Simulation summary

DFT (LDA) predicts that Ga4AsSb3 [P-4m2] has a computed ε(lowest unoccupied) − ε(highest occupied) of 0.000 eV.
DFT-PBEsol predicts that the (100) facet of KAuBr3 [C2/m] (16.2 Å thin film) has a computed band gap Eg of 0.41 eV.
r2SCAN+rVV10 predicts that a neutral Sc self-interstitial (Sc_i) in MgSc2Br6 [C2/m] (27-atom host supercell, chemical potentials taken from the elemental phases) has an E_f of 1.51 eV.
DFT (LDA) predicts that Ti6CN2O3 [P-1] has an electronic DOS in a window of about ±0.4 eV centered on the Fermi energy of 0.413 states/eV per atom.
rVV10 gives U2PN2 [I4/mmm] an electronic DOS in a window of about ±0.4 eV centered on the Fermi energy of 1.427 states/eV per atom, a spin polarisation in the vicinity of the Fermi level of 87.71 % and a maximum local spin moment of 1.228 μB. Experimentally, U2PN2 (P-3m1) has an ordered moment of 1.7 μB (for U, 4.2 K).
DFT-HSE06 predicts that a neutral Ge vacancy (3-fold site) in Sr2PdGe2 [C2/m] (30-atom cell) has an electronic DOS in a window of about ±0.4 eV centered on the Fermi energy of 0.431 states/eV per atom.
DFT-PBEsol predicts that a Co dopant on a Pt site (CoPt) in PtNi5Ga2 [I4/mmm] (site fraction 1/4) has an electronic DOS in a window of about ±0.4 eV centered on the Fermi energy of 0.999 states/eV per atom, a spin polarisation in the vicinity of the Fermi level of -31.64 %, a total spin magnetic moment of the cell of 7.223 μB and a maximum local spin moment of 1.292 μB.
DFT-PBEsol predicts that neutral Y on the Pd site (YPd) (site 3 of 4) in YTi2Pd9 [P4/mmm] (24-atom host supercell, chemical potentials taken from the elemental phases) has an E_f of 1.97 eV.
PET-OMat-S (machine-learned potential) predicts that Ag4CuNi4 [C2/m] has an E_form of 0.14 eV/atom.
r2SCAN+D3(BJ) gives an In dopant on a Re site (InRe) in Nb2WReSe8 [Pmm2] (site fraction 1/4) (remark: doubtful) an electronic DOS in a window of about ±0.4 eV centered on the Fermi energy of 0.270 states/eV per atom, a spin polarisation in the vicinity of the Fermi level of -37.50 %, a total spin magnetic moment of the cell of 7.126 μB and a maximum local spin moment of 0.559 μB.
DFT-HSE06 predicts that BaSr4SnS6 [C2/m] has a mean nearest-neighbour (NN) distance of barium for a coordination number of 6 of 3.111 angstrom and a mean nearest-neighbour (NN) distance of strontium for a coordination number of 6 of 3.029 angstrom.
DFT-PBEsol gives Cs2CdGeS2O2 [C2] a volume per atom of 25.1 Å^3/atom.
r2SCAN+SOC predicts that Ga substituting for Zn in MgHfZn2 [Fm-3m] (1 in 16) has an electronic DOS in a window of about ±0.4 eV centered on the Fermi energy of 0.345 states/eV per atom.
DFT-r2SCAN predicts that Pt3NiAl5 [P3m1] has an electronic DOS in a window of about ±0.2 eV centered on the Fermi energy of 0.461 states/eV per atom.
HISS predicts that the (100) facet of MgZn2Se2Te [Imm2] (6.2 Å thin film) (remark: doubtful: it includes the strain energy of another functional's geometry) has a γ_surf of 0.38 J/m2.
r2SCAN+rVV10 predicts that the (010) facet of AuCoS2 [P2/c] (9.9 Å thin film) has a γ_surf of 0.93 J/m2.
SevenNet-0 (machine-learned potential) gives an O dopant on a N site (ON) in Sc3SnCN [P-3m1] (site fraction 1/6) a substitution energy of -2.34 eV.
rVV10 predicts that Ti6CN3 [P2_1/m] has an electronic DOS in a window of about ±0.4 eV centered on the Fermi energy of 0.493 states/eV per atom.
GFN1-xTB (tight binding) gives a neutral Ge-site vacancy (VGe) (site 3 of 4) in SnSi5C2Ge4 [P3m1] (36-atom simulation cell) an electronic DOS in a window of about ±0.4 eV centered on the Fermi energy of 0.254 states/eV per atom.
SevenNet-0 (machine-learned potential) predicts that the (010) facet of MgZnS2 [Pnma] (5.5 Å thin film) has a γ_surf of 0.70 J/m2.
PET-MAD-S 1.6 (machine-learned potential) predicts that Pd8Bi3P [Cm] (remark: doubtful: it relaxed to a cell whose proportions differ from the given one's by over 8%) has a B0 of 118 GPa.
vdW-DF2 predicts that the (110) facet of Sc5Co [C2/m] (12.4 Å thin film) has a work function Φ of 3.26 eV.
DFT (LDA) gives a neutral Hf-site vacancy (VHf) (8-fold site) in Hf2Te3 [R-3] (30-atom simulation cell) an electronic DOS in a window of about ±0.4 eV centered on the Fermi energy of 0.450 states/eV per atom.
DFT-r2SCAN predicts that the (100) facet of GdPt2Ge2 [P4/nmm] (6.4 Å thin film) has a γ_surf of 1.19 J/m2.